Computed values

Task: estimate the DFT-PBEsol result for Ta₂RuNi (P4/mmm) (remark: without LO-TO splitting).
Answer: top zone-centre optical mode 226 cm⁻¹

Task: estimate the DFT-PBEsol result for Rb₂NaRhI₄Br₂ (C2/m) (remark: without LO-TO splitting).
Answer: top zone-centre optical mode 244 cm⁻¹

Q: What does PET-OMat-S (machine-learned potential) give for BaSr₂ZrAl₂O₉ (P3̄m1) (-0.5% (0001) biaxial strain) (remark: without LO-TO splitting)?
A: The top zone-centre optical mode is 753 cm⁻¹.

Q: What does PET-MAD-S 1.6+D3(BJ) (machine-learned potential) give for Y2SSe2 (Immm) (remark: without LO-TO splitting)?
A: The top zone-centre optical mode is 272 cm⁻¹.

Task: estimate the DFT-HSE06 result for ordered Lu₂S₂Te₀.₅Se₀.₅ (C2/m) (remark: without LO-TO splitting).
Answer: top zone-centre optical mode 330 cm⁻¹

Task: estimate the PET-MAD-S 1.6 (machine-learned potential) result for SrCuPF (P4/nmm) (remark: without LO-TO splitting).
Answer: top zone-centre optical mode 327 cm⁻¹

Task: estimate the DFT-r2SCAN result for Cr₃Ir (Pm3̄n) (remark: without LO-TO splitting).
Answer: top zone-centre optical mode 263 cm⁻¹

Task: estimate the DFT-PBEsol result for BaSrCu (I4mm) (remark: without LO-TO splitting).
Answer: top zone-centre optical mode 115 cm⁻¹

Task: estimate the PET-OMat-S (machine-learned potential) result for ordered HgS₀.₄Se₀.₂Te₀.₄ (R3m) (remark: without LO-TO splitting).
Answer: top zone-centre optical mode 248 cm⁻¹

Task: estimate the HSEsol result for Ta₄WV (P4/mmm) (remark: without LO-TO splitting).
Answer: top zone-centre optical mode 226 cm⁻¹

Task: estimate the rVV10 result for Zr₃S₃SeTe₂ (Cm) (+1.5% (001) biaxial strain) (remark: without LO-TO splitting).
Answer: top zone-centre optical mode 309 cm⁻¹

Q: What does GFN1-xTB (tight binding) give for Ag6Al (C2/m) (remark: doubtful: it relaxed to a cell whose proportions differ from the given one's by over 8%; without LO-TO splitting)?
A: The top zone-centre optical mode is 170 cm⁻¹.